non-polar orthorhombic (Pbcn) Hf0.5Zr0.5O2 with Co on 3.12% of the cation sites and compensating vacancies on 1.56% of the O sites, stress-free, one quasi-random Zr16Hf15CoO63 cell by r2SCAN+rVV10 (remark: not checked against measurements) -> energy relative to the polar Pca21 phase 118.4 meV per formula unit
scission of surface-bound CH₃C(C)OH into surface-bound CH₃CC and OH on Ru(0001) by harmonic transition-state theory on optB88-vdW//rev-vdW-DF2 (remark: the same calculation in rev-vdW-DF2 missed its lab check on barriers) -> log10 of the forward rate constant in s⁻¹ (200 °C) 7.0, log10 of the forward rate constant in s⁻¹ (300 °C) 8.0, log10 of the forward rate constant in s⁻¹ (400 °C) 8.7, log10 of the backward rate constant in s⁻¹ (300 °C, per site at unit coverages) 3.9
clean molybdenum (110) surface, ordered monolayer of the alkyne C8H6 (R-C≡CH → RCC* + ½ H2, R = phenyl), molecular coverage 4.77 nm⁻², 2 per periodic cell by optB88-vdW on rev-vdW-DF2 geometries (remark: this kind of calculation missed its lab check; such changes were mostly too negative; noisy by about 0.05 eV) -> change in work function on coating -0.72 eV
one Cu adatom on 0.25 ML N/Co(0001) by RPBE (remark: the same calculation in r2SCAN+rVV10 missed its lab check on metal adatoms; the added element's arrangement is assumed) -> adsorption energy from the free atom (negative if bound) -2.254 eV
InGaZnO₄ quenched into the amorphous state at 3 K ps⁻¹, O atom (bonded to 2 In and 1 Ga; 3.22 Å from the defect) at interstitial H (charge -1; as H on metal; nearest metals Ga at 1.6 Å, Zn at 2.0 Å, Ga at 2.7 Å, Ga at 2.8 Å and Zn at 3.0 Å) by DFT (r2SCAN) (remark: not checked against measurements; a learned potential made the glass; usually not the lowest form at this charge; without the cell's charged background, about 0.2 eV higher per unit of positive charge; with the core hole its sign may differ) -> initial-state O 1s binding-energy shift (relative to its element's mean in the defect-free film) 0.02 eV, initial-state O 1s binding-energy shift (relative to the same atom without the defect) 0.23 eV
gas-phase ligand-exchange reaction NiCl₂ + Al(CH₃)₃ → Ni(CH₃)Cl + Al(CH₃)₂Cl by ωB97X-D3(BJ) -> Ni-C distance (new bond in the first product) 1.92 Å, Ni-C Mayer bond order (new bond in the first product) 1.07, Hirshfeld charge on the Ni in the first product 0.45 e, Al-Cl distance (new bond in the second product) 2.11 Å, Al-Cl Mayer bond order (new bond in the second product) 1.14, Hirshfeld charge on the Al in the second product 0.58 e
first saddle point on the reaction path for Ti–O bond rupture by HBr in water-solvated Ti(OH)₃-OTi(OH)₃ (cluster model for TiO₂), 3 further explicit waters, etchant at 1 mol/L, its parts already together, a path on which the metal first binds the new group; at this point: Ti-Br forms and H transfer by ωB97M-V/SMD//B3LYP-D4 -> Ti-O Wiberg bond order (bond to the leaving group) 0.63, intrinsic atomic orbital charge on the central Ti 1.48 e, intrinsic atomic orbital charge on the leaving O -0.78 e, Ti-Br Wiberg bond order (forming bond) 0.27
α-cristobalite SiO2(101) with 4.9 single silanols per nm², O atom (in a molecule with no bond to the surface; bonded to H and C; accepting an H bond from O, donating an H bond to O) of intact adsorbed hexafluoroacetylacetone (enol), coverage 0.61 per nm² by r2SCAN ΔSCF on r2SCAN+rVV10 geometries (remark: not checked against measurements) -> core-level O 1s binding-energy shift (relative to O bonded to H and C in gaseous Hhfac) 0.08 eV, initial-state part of the O 1s shift (relative to O bonded to H and C in gaseous Hhfac) 0.85 eV, final-state (screening) part of the O 1s shift (relative to O bonded to H and C in gaseous Hhfac) -0.77 eV
180° domain wall of (010) orientation in ZrO₂ in its polar orthorhombic Pca2_1 structure, wall preserving the tetragonal pattern and polar-layer alignment, Δa/a = -1.5% and Δb/b = 0% at right angles to the polar axis by HSE06 on r2SCAN+rVV10 geometries (remark: not checked against measurements) -> wall energy 270 mJ/m², barrier for the whole wall to move one step (with oxygen staying in its cation tetrahedron) 38.4 mJ/m²
amorphous In-Ga-Zn oxide (In:Ga:Zn = 5:1:3), defect-free, quenched sample 1 by LAK ΔSCF on r2SCAN geometries (remark: such values missed their lab check; a learned potential made the glass) -> change in the mean binding-energy difference O 1s less In 3d (relative to crystalline In2O3) -0.05 eV, change in the mean binding-energy difference O 1s less Ga 2p (relative to crystalline β-Ga2O3) -0.57 eV, change in the mean binding-energy difference O 1s less Zn 2p (relative to crystalline ZnO) -0.52 eV
amorphous In-Ga-Zn oxide (In:Ga:Zn = 3:1:2), Zn atom (bonded to 4 O; 3.63 Å from the defect) at interstitial H (charge +1; as a hydroxyl; nearest metals Zn at 2.4 Å, In at 2.5 Å, Ga at 2.6 Å, Ga at 2.9 Å and In at 2.9 Å) by DFT (r2SCAN) (remark: such values missed their lab check; a learned potential made the glass; includes a lasting rearrangement of the glass) -> quadrupole coupling C_Q of ⁶⁷Zn 17.7 MHz, field-gradient asymmetry η 0.32
a free-standing (001) film of 6 cation layers cut from antipolar orthorhombic (Pbca) Hf0.5Zr0.5O2, indexed on a 10.0 × 5.2 × 5.1 Å cell, Hf and Zr in alternate planes, with 2 H2O taken up on each face per 53 Å² cell by r2SCAN+rVV10 (remark: the same calculation in HSE06 missed its lab check; sensitive to the arrangement of H; the k-mesh can miss a band edge) -> ionisation energy (from the bulk band edge, mean of both faces) 6.48 eV